Computed values

* interface between Ba(110) and NbC(001) (rock salt structure): r²SCAN+rVV10 separation work 1.32 J/m², adhesion work (no more than twice the surface energy of the metal) 0.80 J/m², contact angle θ 0 °, interface spacing 2.72 angstrom